First-principles data

v2-sregTM predicts that the (010) surface of InGaAlP3 in Cc (17.8 Å thick film) has an electron affinity χ of 4.10 eV.
PBEsol predicts that the (010) surface of beta-B2O3 in Cmc21 (6.9 Å film) has an electron affinity χ of 1.55 eV.
HSE06 predicts that a thin film exposing the (110) face of Ga2NP (~9 Å thick, indexed on the ordered crystal's axes, outermost P replaced by As) has an electron affinity χ of 3.52 eV.
r²SCAN gives the (11-20) surface of KClF2 in R-3m (13.0 Å thick film) an electron affinity χ of 3.13 eV.